LDA on r2SCAN+rVV10 geometries predicts that a slab model of the orthorhombic Pca21 ZrO$_{2}$ (101) surface (free-standing, 8 cation layers) (polar axis c, with 1 × (O replaced by 2 F) on each face per 37 Å² cell, faces named by its polarization as cut) (remark: not checked against measurements; the film left that phase as it relaxed, and what it became depends on the search; the bare film is only metastable) has a ΔE$_{rxn}$ per O exchanged for 2 F (clean-slab reference, HF consumed, H$_{2}$O formed, negative if favored) of -3.699 eV. LDA on r2SCAN+rVV10 geometries gives a slab model of the orthorhombic Pca21 Hf$_{0.5}$Zr$_{0.5}$O$_{2}$ (011) surface (free-standing, 8 cation layers) (polar axis c, Hf and Zr in alternate planes, at +1.5% biaxial strain, with 1 × (OH⁻ added on the positive face and H⁺ added on the negative face) per 39 Å² cell) (remark: not checked against measurements; the bare film is only metastable) an E$_{ads}$ per charge pair put on the faces of the bare film by taking up H$_{2}$O (negative if favourable) of -3.426 eV. one-shot HSE06 on r2SCAN+rVV10 orbitals and geometries gives an unsupported 8-cation-layer HfO$_{2}$ (112) slab cleaved from the tetragonal P42/nmc phase (indexed on a 3.6 × 3.6 × 5.2 Å cell, with 1 × (O added as a peroxide) on each face per 36 Å² cell) (remark: not checked against measurements; the bare film is only metastable) an oxygen adsorption energy E$_{ads}$ per adatom in the peroxo configuration, with respect to the clean film and O$_{2}$ (exothermic if negative) of -0.491 eV and a shift in bulk-based ionization potential from the bare-slab value (averaged over both surfaces) of 1.34 eV.